When Ag substituting for Hg (10-fold site) in Ba3Hg10In in C2/m (1 in 20) is calculated with DFT-PBEsol, the ΔE_sub is 0.5 eV. When the (100) surface of Rh2InP in Pmmn (5.3 Å film) is calculated with DFT-PBEsol, the E_vac − EF is 4.8 eV. When a neutral vacancy on the Ag sublattice (next to 5 Ag and 7 Pt) in Pt2Ag in P3 (36-atom simulation cell) is calculated with HISS, the density of states within about 0.4 eV of the Fermi energy is 0.504 states/eV per atom. When Sn on the Ga site (site 2 of 2) in Ga2AlB2As5 in R3m (1/6 substitution) is calculated with PET-OMat-S (machine-learned potential), the ΔE_sub is 1.2 eV. We ran DFT-HSE06 on the (10-10) facet of Pd6Sn2Si in P-62m (thickness t = 18.0 Å) and found that its E_vac − EF is 4.6 eV. When S substituting for O (next to 3 Ga) in ScInGa2O6 in Cm (1 in 18) is calculated with DFT-HSE06, the ΔE_sub is 1.7 eV. We ran DFT-PBEsol on Bi on the Te site (site 1 of 2) in Li2In2STe3 in C2 (1/12 substitution) and found that its net spin magnetization integrated over the cell is 1 Bohr magnetons and its maximum site-projected spin moment is 0.325 Bohr magnetons. When a neutral Pb vacancy (site 1 of 2) in Pb4SnS5 in C2/m (30-atom cell) is calculated with rVV10, the average displacement of first-nearest-neighbor atoms away from the defect site is 0.112 angstrom and the maximum atomic displacement in the host lattice is 0.364 angstrom. We ran optPBE-vdW on the (100) surface of NiNbO4 in C2/m (11.4 Å film) (remark: doubtful) and found that its E_vac − EF is 6.3 eV. When a thin (001)-oriented layer of IrNiO4 (~10 Å thick, indexed on the ordered crystal's axes, outermost O replaced by N) is calculated with DFT-HSE06 (remark: doubtful), the computed band gap is 0.3 eV. We ran optB86b-vdW on Li on the Cu site in Rh3CuAl4 in Pmmm (1/4 substitution) (remark: doubtful: it includes the strain energy of another functional's geometry) and found that its ΔE_sub is -0.1 eV. We ran DFT-r2SCAN on a neutral Ag interstitial in AgAlO2 in I-42d (32-atom cell, from the pure elements) and found that its defect formation enthalpy ΔHf is 3.4 eV. When FeBi2F8 in C2/m is calculated with DFT-HSE06, the maximum site-projected spin moment is 3.595 Bohr magnetons. We ran DFT-PBEsol on Pb on the Mg site in MgLaCuGa2 in I-4m2 (1/5 substitution) and found that its density of states within about 0.4 eV of the Fermi energy is 0.427 states/eV per atom. We ran DFT-PBEsol on a neutral vacancy on the Cd sublattice in Cd4Hg2S5Te in C222 (24 atoms per supercell, pure elements as reference) and found that its defect formation enthalpy ΔHf is 3.2 eV. We ran DFT-HSE06 on Ga3BNAs3 in Cm (remark: doubtful: it includes the strain energy of another functional's geometry) and found that its formation enthalpy is -0.1 eV per atom.